Computed values

Crystal; Case; Method; Remark; 0 K thermochemical threshold energy [eV]
ion-pair production in the gas phase (e + Rh(NH2)(OAc)2 → Rh(OAc)2⁺ + NH2⁻ + e); -; r²SCAN-D4//ωB97X-D3(BJ); "not checked against measurements; a ground state's spin is unsure"; 9.83
gas-phase dissociative electron attachment e⁻ + Sn(OtBu)4 → Sn(OtBu)3 + OtBu⁻; -; B2GP-PLYP-D3(BJ)//ωB97X-D3(BJ); not checked against measurements; 1.61
gas-phase ion-pair formation e⁻ + Ru(CO)4(NMe3) → Ru(CO)4⁻ + NMe3⁺ + e⁻; -; PBE0-D3(BJ)//ωB97X-D3(BJ); not checked against measurements; 6.65
gas-phase ion-pair formation e⁻ + ZnMe(vinyl) → ZnMe⁺ + C2H3⁻ + e⁻; -; CCSD(T)//ωB97X-D3(BJ); not checked against measurements; 10.17
gas-phase dissociative ionization e⁻ + ZnEt2(PMe3) → ZnEt2 + PMe3⁺ + 2 e⁻; -; ωB97M-V//ωB97X-D3(BJ); not checked against measurements; 8.13
gas-phase dissociative electron attachment e⁻ + TaMeCl2 → TaCl2 + CH3⁻; -; B2GP-PLYP-D3(BJ)//ωB97X-D3(BJ); "not checked against measurements; a ground state's spin is unsure"; 3.07
the gas-phase ion-pair formation e⁻ + SiFClBrI → SiFClI⁺ + Br⁻ + e⁻; -; B2GP-PLYP-D3(BJ)//ωB97X-D3(BJ); not checked against measurements; 8.41
gas-phase DI process e⁻ + Ru(CO)4 → 2e⁻ + Ru(CO)3⁺ + CO; -; PBE0-D3(BJ)//ωB97X-D3(BJ); not checked against measurements; 9.29
the gas-phase ion-pair formation e⁻ + SiH3(iPr-amd) → SiH2(iPr-amd)⁺ + H⁻ + e⁻; iPr-amd: N,N'-diisopropylacetamidinato; r²SCAN-D4//ωB97X-D3(BJ); not checked against measurements; 7.20
the gas-phase dissociative ionization e⁻ + VO2Cl → VO2 + Cl⁺ + 2 e⁻; -; ωB97M-V//ωB97X-D3(BJ); not checked against measurements; 17.10
gas-phase dissociative ionization e⁻ + SnH2(NCMe) → SnH(NCMe) + H⁺ + 2 e⁻; NCMe: acetonitrile; B2GP-PLYP-D3(BJ)//ωB97X-D3(BJ); not checked against measurements; 16.19
ion-pair production in the gas phase (e + FeO(OH) → FeO⁺ + OH⁻ + e); -; B2GP-PLYP-D3(BJ)//ωB97X-D3(BJ); "not checked against measurements; a ground state's spin is unsure"; 10.57